Calculated properties

compound; case; theory; remark; core-level Cl 2p3/2 binding-energy shift (relative to Cl bonded to Ti in gaseous TiCl4, after adding the adsorbate-free surface's work function) [eV]
Ru(0001), with a quarter layer of O in hcp hollows (2×2); "Cl atom (bonded to Ti, and to Ru of the surface; one of 2 alike) of intact adsorbed TiCl4, coverage 0.99 per nm²"; PBEsol ΔSCF on r2SCAN+rVV10 geometries; "not checked against measurements; partly dissociated, with a bond stretched by over 18%; at best metastable, as a reacted form is lower; a bond of the surface opens"; -2.42